rhombohedral NiBa3O4 (space group R-3c)
functional: HSE06
net spin magnetisation per cell: 8 Bohr magnetons
largest local magnetic moment (spin contribution): 1.516 Bohr magnetons

tetragonal SnIr2Ba2Si (space group P4mm), neutral Si monovacancy, 24-atom cell
functional: PBEsol
average nearest-neighbor outward relaxation at the defect site: -0.080 Å
largest displacement magnitude among host-lattice atoms: 0.182 Å